When an N atom (in C9H17N2Zr; bonded to 2 C and Zr; N-C 1.45 Å, N-Zr 2.10 Å) of the adsorbed product of the step O-H* + ZrCp(NMe2)3 → O-Zr(C5H5)(NMe2)2* + HNMe2 on (-111)-oriented monoclinic HfO<sub>2</sub> with a hydroxylated surface holding 2.3 terminal OH, 2.3 bridged OH and 2.3 H<sub>2</sub>O per square nanometre (coverage 0.76 per nm²) is calculated with HSE06 ΔSCF on r²SCAN+rVV10 geometries (remark: its lab check passed, but had no case like this; the product may have lower forms), the core-level N 1s binding energy (from the vacuum level of the adsorbate-free surface, calibrated to one measured line) is 402.00 eV.
When an N atom (in C6H18N3Zr; bonded to 2 C and Zr, and to Zn of the surface; one of 2 alike) of the adsorbed product of the step Zr(NMe2)4 → Zr(NMe2)3* + NMe2* on ZnO(10-10) (wurtzite, clean surface) (coverage 0.75 per nm²) is calculated with PBEsol ΔSCF on r²SCAN+rVV10 geometries (remark: its lab check passed, but had no case like this; the product may have lower forms), the core-level N 1s binding energy (from the vacuum level of the adsorbate-free surface, calibrated to one measured line) is 403.87 eV.
We ran HSE06 ΔSCF on r²SCAN+rVV10 geometries on a surface N atom (bonded to 2 Al, and to Mo of the adsorbate; 0.2 Å above the adsorbate-free surface's top heavy atom) beside reacted MoF6 (split into F4Mo (on Al and N) and 2 × F (on Al)) on bare AlN (10-10) substrate (coverage 1.08 per nm²) (remark: its lab check passed, but had no case like this; other products may be lower; less sure, as electrons probably drifted into a level that the hole pulls down) and found that its core-level N 1s binding energy (from the vacuum level of the adsorbate-free surface, calibrated to one measured line) is 403.25 eV and its core-level N 1s binding-energy shift (relative to the substrate's own line) is 2.13 eV.
We ran PBEsol ΔSCF on r²SCAN+rVV10 geometries on an N atom (bonded to 2 C and Hf, and to Ti of the surface; one of 3 alike) of intact adsorbed Hf(NEtMe)4 on bare TiN(100) (coverage 0.56 per nm²) (remark: its lab check passed, but had no case like this; the hole is probably overscreened in this small cell) and found that its core-level N 1s binding energy (from the Fermi level, calibrated to one measured line) is 399.20 eV and its core-level N 1s binding-energy shift (relative to the substrate's own line) is 1.76 eV.
When an N atom (bonded to 2 H and N, and to Ti of the surface) of intact adsorbed N2H4 on bare anatase TiO2(101) (coverage 0.86 per nm²) is calculated with HSE06 ΔSCF on r²SCAN+rVV10 geometries, the core-level N 1s binding energy (from the vacuum level of the adsorbate-free surface, calibrated to one measured line) is 406.29 eV.
We ran r²SCAN ΔSCF on r²SCAN+rVV10 geometries on an N atom (in H3N2; bonded to H and N, and to 3 Ti of the surface) of the adsorbed product of the step N2H4 → NHNH2* + H* (N2H4 dissociates at a bond to H) on pristine Ti(0001) (coverage 0.84 per nm²) (remark: its lab check passed, but had no case like this; the product may have lower forms) and found that its core-level N 1s binding energy (from the Fermi level, calibrated to one measured line) is 399.21 eV.
We ran RPBE ΔSCF on r²SCAN+rVV10 geometries on an N atom (in a molecule with no bond to the surface; bonded to 2 C and Si) of intact adsorbed SiMe3(NEt2) on Ru(0001), with a full layer of H in fcc hollows (coverage 0.99 per nm²) (remark: its lab check passed, but had no case like this; at best metastable, as a reacted form is lower; the hole is probably overscreened in this small cell) and found that its core-level N 1s binding energy (from the Fermi level, calibrated to one measured line) is 397.68 eV.
When an N atom (in C6H16NSi; bonded to 2 C and Si) of reacted SiH3(NiPr2) (split into C6H16FNSi (with F from the slab, with no bond to the surface) and H (on Si)) on F-terminated Si(100)-(2×1) (one F per dimer atom) (coverage 0.85 per nm²) is calculated with HSE06 ΔSCF on r²SCAN+rVV10 geometries (remark: its lab check passed, but had no case like this; other products may be lower), the core-level N 1s binding energy (from the vacuum level of the adsorbate-free surface, calibrated to one measured line) is 403.82 eV.
When an N atom (bonded to 2 C and Si, and to W of the surface; one of 3 alike) of intact adsorbed SiH(NMe2)3 on bare W(110) (coverage 0.88 per nm²) is calculated with r²SCAN ΔSCF on r²SCAN+rVV10 geometries (remark: its lab check passed, but had no case like this; at best metastable, as a reacted form is lower), the core-level N 1s binding energy (from the Fermi level, calibrated to one measured line) is 399.27 eV.
When an N atom (in C8H25N4Zr; bonded to H, 2 C and Zr) of reacted Zr(NMe2)4 (turned into C8H25N4Zr (with H from the slab, on O)) on Si0.5Ge0.5(100), with OH on each dimer's Si and H on its Ge, on alternate sides of the row (coverage 0.82 per nm²) is calculated with r²SCAN ΔSCF on r²SCAN+rVV10 geometries (remark: its lab check passed, but had no case like this; one random arrangement of the alloy; other products may be lower), the core-level N 1s binding energy (from the vacuum level of the adsorbate-free surface, calibrated to one measured line) is 404.31 eV.
When an N atom (in C8H19MoN2S; bonded to C and Mo; one of 2 alike) of the adsorbed product of the step O-Mo(NtBu)2(NMe2)* + H2S → O-Mo(NtBu)2(SH)* + HNMe2 (earlier: Mo(NtBu)2(NMe2)2 binds at O-H and loses NMe2 as HNMe2) on α-cristobalite SiO<sub>2</sub>(101) surface with 4.9 single silanol groups per nm² (coverage 0.61 per nm²) is calculated with r²SCAN ΔSCF on r²SCAN+rVV10 geometries (remark: its lab check passed, but had no case like this; the product may have lower forms), the core-level N 1s binding energy (from the vacuum level of the adsorbate-free surface, calibrated to one measured line) is 402.98 eV.
When a surface N atom (bonded to 3 Ga, and to C of the adsorbate; level with the adsorbate-free surface's top heavy atom) beside reacted W(CO)6 (split into C6O5W (on Ga and N) and O (on Ga)) on bare GaN (10-10) substrate (coverage 1.01 per nm²) is calculated with PBEsol ΔSCF on r²SCAN+rVV10 geometries (remark: its lab check passed, but had no case like this; other products may be lower), the core-level N 1s binding energy (from the vacuum level of the adsorbate-free surface, calibrated to one measured line) is 403.01 eV and the core-level N 1s binding-energy shift (relative to the substrate's own line) is 0.93 eV.
When an N atom (bonded to 2 C and Si, and to Cu of the surface) of intact adsorbed SiMe2(NMe2)2 on bare Cu<sub>2</sub>O (111) substrate (coverage 0.81 per nm²) is calculated with r²SCAN ΔSCF on r²SCAN+rVV10 geometries (remark: its lab check passed, but had no case like this; another termination may be more stable; the surface is metastable, as it has a lower form), the core-level N 1s binding energy (from the vacuum level of the adsorbate-free surface, calibrated to one measured line) is 404.93 eV.
When an N atom (bonded to 3 C and Al) of intact adsorbed AlH3(NMe3) on Ir(111)-(2×2) with 0.25 ML of O in fcc sites (coverage 0.98 per nm²) is calculated with RPBE ΔSCF on r²SCAN+rVV10 geometries (remark: its lab check passed, but had no case like this; at best metastable, as a reacted form is lower), the core-level N 1s binding energy (from the Fermi level, calibrated to one measured line) is 399.45 eV.
We ran r²SCAN ΔSCF on r²SCAN+rVV10 geometries on an N atom (bonded to 2 H and C, and to Ga of the surface; donating an H bond to O) of intact adsorbed aniline on bare (010)-oriented β-Ga<sub>2</sub>O<sub>3</sub> surface (coverage 0.73 per nm²) (remark: its lab check passed, but had no case like this; the surface is metastable, as it has a lower form) and found that its core-level N 1s binding energy (from the vacuum level of the adsorbate-free surface, calibrated to one measured line) is 406.16 eV.
We ran HSE06 ΔSCF on r²SCAN+rVV10 geometries on an N atom (in C6H18HfN3; bonded to 2 C and Hf; one of 3 alike) of the adsorbed product of the step S-H* + Hf(NMe2)4 → S-Hf(NMe2)3* + HNMe2 on Ge(100)-(2×1) with one SH and one H coadsorbed on each dimer in a non-alternating arrangement along the row (coverage 0.78 per nm²) (remark: its lab check passed, but had no case like this; the product may have lower forms) and found that its core-level N 1s binding energy (from the vacuum level of the adsorbate-free surface, calibrated to one measured line) is 402.92 eV.
We ran r²SCAN ΔSCF on r²SCAN+rVV10 geometries on an N atom (bonded to H and 2 Si, and to Si of the surface) of intact adsorbed SiMe3(NHSiMe3) on bare (0001)-oriented β-Si<sub>3</sub>N<sub>4</sub> surface (coverage 0.67 per nm²) (remark: its lab check passed, but had no case like this; the surface is metastable, as it has a lower form; at best metastable, as a reacted form is lower) and found that its core-level N 1s binding energy (from the vacuum level of the adsorbate-free surface, calibrated to one measured line) is 405.19 eV, its core-level N 1s binding-energy shift (relative to the substrate's own line) is 2.55 eV, its initial-state part of the N 1s shift (relative to the substrate's own line) is 2.31 eV and its final-state (screening) part of the N 1s shift (relative to the substrate's own line) is 0.24 eV.